When a Ga atom (with a share of the trapped electrons; neighbours O at 1.85, 1.90 and 1.94 Å; nearest metal Ga at 2.41 Å; 1.57 Å from the defect) at an O vacancy (charge 0; the missing O was bonded to 2 Ga and 1 Zn; nearest metals Ga at 1.4 Å, Ga at 1.6 Å, Zn at 2.3 Å, Ga at 2.8 Å and Ga at 3.2 Å) in non-crystalline Ga-Zn oxide of metal composition Ga:Zn = 5:1 is calculated with r2SCAN (remark: not checked against measurements; a learned potential made the glass; with the core hole its sign may differ), the Ga 1s XPS binding energy shift (initial-state approximation) referenced to the mean of all Ga sites in the defect-free film is -0.04 eV and the change in the atom's initial-state Ga 1s binding energy on introducing the defect is 0.09 eV. We ran r2SCAN on a Ga atom (bonded to 5 O; 3.95 Å from the defect) at an O vacancy (charge +2; the missing O was bonded to 1 In, 1 Ga and 1 Zn; nearest metals Zn at 2.3 Å, In at 2.4 Å, Ga at 2.6 Å, In at 3.0 Å and In at 3.2 Å) in non-crystalline In–Ga–Zn oxide with [In]:[Ga]:[Zn] = 2:3:1 (remark: not checked against measurements; a learned potential made the glass; includes a lasting rearrangement of the glass; without the cell's charged background, about 0.2 eV higher per unit of positive charge; with the core hole its sign may differ) and found that its Ga 1s XPS binding energy shift (initial-state approximation) referenced to the mean of all Ga sites in the defect-free film is 0.24 eV and its change in the atom's initial-state Ga 1s binding energy on introducing the defect is 0.52 eV. When a Ga atom (bonded to 4 O; 2.74 Å from the defect) at interstitial H (charge -1; as H on metal; nearest metals In at 1.7 Å, Ga at 2.3 Å, Ga at 2.7 Å, Ga at 2.9 Å and Ga at 3.0 Å) in amorphous In-Ga oxide (In:Ga = 1:5) is calculated with r2SCAN (remark: not checked against measurements; a learned potential made the glass; usually not the lowest form at this charge; includes a lasting rearrangement of the glass; without the cell's charged background, about 0.2 eV higher per unit of positive charge; with the core hole its sign may differ), the Ga 1s XPS binding energy shift (initial-state approximation) referenced to the mean of all Ga sites in the defect-free film is -0.37 eV and the change in the atom's initial-state Ga 1s binding energy on introducing the defect is 0.31 eV.